At the hybrid DFT (HSE06) level, Al3CoNiW3 [P-62c] (remark: doubtful: it includes the strain energy of another functional's geometry) shows an energy of mixing from W3Co2Al3 and W3Ni2Al3 in the P-62m structure of 10.34 meV/atom.